1. orthorhombic FeCoPtNi [Pmmm]: vdW-DF-cx volume 12 Å³/atom
2. baddeleyite-type hafnium oxide: RPBE (remark: doubtful: it includes the strain energy of another functional's geometry) energy relative to the fluorite structure -93.48 meV/atom